Calculations on Sc on Hf's site next to interstitial H in HfO2 (Pca21) (charge -1, spin 1/2, about C1 symmetry, nucleus: O with 1 H at 1.03 Å, 1 Sc at 2.14 Å and 2 Hf at 2.18 to 2.30 Å, 1.03 Å from the atom with the most spin) with r²SCAN on HSE06 geometries (remark: this charge is never the stable one; the electron may be partly the host's own) yield a quadrupole coupling eQVzz/h of ¹⁷O of -5.86 MHz and a net spin on the atom (in its Voronoi cell) of 0.094 electrons.